HSE predicts that C replacing O, with added F, close to the interface of the a-SiO₂/a-InGaZnO₄ heterostructure, model no. 2 (within non-crystalline InGaZnO₄, 1.9 Å from interface no. 1) (remark: one site in one model; one charge is only metastable; the glass itself may hold the carrier; includes a wider rearrangement of the stack; an unsure charge correction; its depth differs with its charge; this method missed its lab check) has a +5/+1 CTL referenced to the VBM of amorphous InGaZnO₄ of 3.25 eV.
TASK predicts that N substituting for O, with F added, near the a-Al₂O₃/a-InGaZnO₄ interface (within non-crystalline InGaZnO₄, 6.5 Å from interface no. 1) (remark: one site in one model; one charge is only metastable; the glass itself may hold the carrier; includes a wider rearrangement of the stack; its depth differs with its charge; the same calculation in HSE06 missed its lab check) has a 0/-1 CTL referenced to the VBM of amorphous InGaZnO₄ of 2.63 eV.